Simulation summary

Task: estimate the r²SCAN+D4 result for HoTe3 (space group Cmcm).
Answer: formation energy -1.05 eV/atom

Q: What does DFT-LDA give for Sr8HgBi5 (space group I-4)?
A: The formation energy is -0.92 eV/atom.

Q: What does r²SCAN+rVV10 give for Y26S27 (space group Fm-3m) (non-spin-polarized)?
A: The formation energy is -2.33 eV/atom.

Q: What does r²SCAN give for BiIrO4 (space group C2/c)?
A: The formation energy is -1.04 eV/atom.

Task: estimate the r²SCAN result for SmNbO4 (space group C2/c).
Answer: formation energy -3.44 eV/atom

Q: What does r²SCAN give for Ca2GaSbO6 (space group P2_1/c)?
A: The formation energy is -2.49 eV/atom.

Task: estimate the r²SCAN result for hR24-WB3 (space group R-3m).
Answer: formation energy -0.31 eV/atom

Task: estimate the r²SCAN+rVV10 result for PtBiSb (space group P2_13).
Answer: formation energy -0.39 eV/atom